rhombohedral Ge2N4Sn [R3m]; GGA-PBE; theoretical minimum direct energy gap: 0.747 eV